Calculated properties

| formula | symmetry | system | method | remark | result |
|---|---|---|---|---|---|
| Mg$_{4}$VS$_{5}$ (magnesium vanadium sulfide) | I4/m, No. 87 | temperature: 300, grain: 20 | r²SCAN+rVV10 | without scattering by spins | lattice thermal conductivity in its best direction at 300 K by the Boltzmann equation in r2SCAN 16.18 W/(m K); mean lattice thermal conductivity with one isotope of each element at 300 K by the Boltzmann equation in r2SCAN 15.39 W/(m K); lattice thermal conductivity along a at 300 K by the Boltzmann equation in r2SCAN 14.42 W/(m K); lattice thermal conductivity along b at 300 K by the Boltzmann equation in r2SCAN 14.42 W/(m K); lattice thermal conductivity along c at 300 K by the Boltzmann equation in r2SCAN 16.18 W/(m K) |
| Y$_{3}$Zn$_{2}$Al$_{2}$Si$_{4}$P | R3m, No. 160 | (0001)-oriented surface | r2SCAN | - | surface energy 0.96 J/m² |
| B$_{9}$C$_{2}$N$_{9}$ | R3m, No. 160 | - | r2SCAN | - | formation energy -1.15 eV per atom |
| NH$_{4}$Ga$_{4}$F$_{12}$ | P3m1, No. 156 | - | r2SCAN | - | density 3.71 g/cm³; energy above competing phases 75 meV/atom; cohesive energy 3.95 eV/atom; states at Fermi level 0.05 per eV per atom |
| InGeS$_{3}$ | P$\bar{3}$1m, No. 162 | - | r²SCAN+rVV10 | - | lattice thermal conductivity along a at 300 K by the Boltzmann equation in r2SCAN 7.20 W/(m K); lattice thermal conductivity along b at 300 K by the Boltzmann equation in r2SCAN 7.20 W/(m K); lattice thermal conductivity along c at 300 K by the Boltzmann equation in r2SCAN 1.91 W/(m K); free path beyond which half of the heat is carried at 300 K by the Boltzmann equation in r2SCAN 67.7 nm; mean lattice thermal conductivity with one isotope of each element at 300 K by the Boltzmann equation in r2SCAN 5.47 W/(m K); share of the heat-carrying phonons' scattering that is by four-phonon collisions at 300 K by the Boltzmann equation in r2SCAN 5.9 % |
| Gd3BiO3 | C2/m | - | Boltzmann equation in r²SCAN | without scattering by spins | ratio of the best direction's lattice thermal conductivity to the worst's at 300 K by the Boltzmann equation in r2SCAN 2.03; lattice thermal conductivity in its worst direction at 300 K by the Boltzmann equation in r2SCAN 1.74 W/(m K); mean lattice thermal conductivity in r2SCAN at 300 K 2.5 W/(m K) |
| Sc3ZrC3O | Pmmm | - | r²SCAN with the coupling to phonons | - | Sommerfeld coefficient γ in r2SCAN, with any correction for spin-orbit coupling 8.10 mJ/(mol K²) |
| Ge$_{3}$SiO$_{8}$ | Cmmm, No. 65 | - | r²SCAN+rVV10 | - | density 5.84 g/cm³; energy above competing phases 37 meV/atom; cohesive energy 5.47 eV/atom |
| ε1-Cu$_{3}$Ge | - | start: r²SCAN | G0W0 from r²SCAN | - | lifetime of electrons at 2 eV by G0W0 18.5 fs; inelastic mean free path of electrons at 2 eV by G0W0 15.1 nm; lifetime of holes at 2 eV by G0W0 19.9 fs; inelastic mean free path of holes at 2 eV by G0W0 6.0 nm; inelastic mean free path of electrons at 5 eV by G0W0 3.5 nm |
| DyBi$_{2}$O$_{4}$Cl | P4/mmm, No. 123 | - | r2SCAN | 4f moments left out | net magnetic moment 0.00 μB per atom |
| LiRuP | P4/nmm | - | PBEsol | - | shear modulus 47 GPa; Young's modulus 120 GPa |
| La$_{3}$Au$_{3}$Bi$_{3}$As (lanthanum gold bismuth arsenide) | R3c, No. 161 | - | HSE06 | - | net magnetic moment 0.00 μB per atom |
| c-BP | - | (311)-oriented surface | r2SCAN | may be polar | surface energy 2.20 J/m² |
| LiAlSiS$_{4}$ | I222, No. 23 | - | time-dependent r²SCAN | - | main peak of electron energy loss by TDDFT 18.3 eV |
| Sc-Ti-Ru compound ScTiRu$_{2}$ | P4/mmm, No. 123 | - | PBEsol | - | shear modulus 87 GPa; Young's modulus 226 GPa |
| Cs-Au compound Cs$_{2}$Au$_{3}$ | Immm, No. 71 | - | rev-vdW-DF2 | - | net magnetic moment 0.00 μB per atom |